We ran r2SCAN on Ti₂RuFe₂IrGa₂ in P-4m2 and found that its magnetic moment per atom is 0.09 Bohr magnetons per atom. We ran r²SCAN+rVV10 on a (010)-oriented surface of Ca₂Fe₂Ge₂N in C2/m (5.9 Å thick layer) and found that its magnetic moment per atom is 0.67 Bohr magnetons per atom. We ran vdW-DF2 on Fe₅Co in P-3m1 and found that its magnetic moment per atom is 2.13 Bohr magnetons per atom. We ran HSE06 on a (010)-oriented surface of Mn₂TiSe₄ in Cm (5.2 Å thick layer) (remark: doubtful: the cells may be in different spin or electronic states, so their differences needn't come from the stated change) and found that its magnetic moment per atom is 1.33 Bohr magnetons per atom. We ran HSE06 on FeCo₃N in R-3m and found that its magnetic moment per atom is 1.62 Bohr magnetons per atom. When the (110) surface of Fe3Co2Pt4Ni in Pmm2 (4.3 Å film) is calculated with PBEsol, the magnetic moment per atom is 1.54 Bohr magnetons per atom. We ran HISS on a (10-11)-oriented surface of Mn₃Ga₄ in R-3m (3.5 Å thick layer) and found that its magnetic moment per atom is 1.66 Bohr magnetons per atom. When Co₂Ni₃PtCu₈ in C2 is calculated with PBEsol, the magnetic moment per atom is 0.30 Bohr magnetons per atom. When a (10-10)-oriented surface of KFeMo₂O₈ in P-3m1 (9.8 Å thick layer) is calculated with PBEsol+SOC, the magnetic moment per atom is 0.42 Bohr magnetons per atom. We ran PBEsol on FeCo2SiGe in Pmma and found that its magnetic moment per atom is 0.48 Bohr magnetons per atom. We ran LDA on a (110) film of PdNi4 (about 9 Å thick ({100} on the underlying cubic axes), with Au for the outermost Pd) and found that its magnetic moment per atom is 0.57 Bohr magnetons per atom. We ran PBEsol on the (110) surface of ScTiCo2 in Fm-3m (6.4 Å film) and found that its magnetic moment per atom is 0.00 Bohr magnetons per atom. We ran PBEsol on the (001) surface of CrAg8 in I4/mmm (8.1 Å film) and found that its magnetic moment per atom is 0.50 Bohr magnetons per atom. We ran PBEsol on ordered Ta₀.₅Nb₁.₅MnRu₃ in I4mm and found that its magnetic moment per atom is 0.72 Bohr magnetons per atom. We ran PBEsol on Co₂IrPtAl₁₂ in Pm and found that its magnetic moment per atom is 0.12 Bohr magnetons per atom. We ran r2SCAN on FeCoTe4 in P2/m and found that its magnetic moment per atom is 0.31 Bohr magnetons per atom.